Computed values

PBEsol run on Si [Ia-3], (110) surface, 9.3 Å film, hydrogen-capped finished: electron affinity = 4.08 eV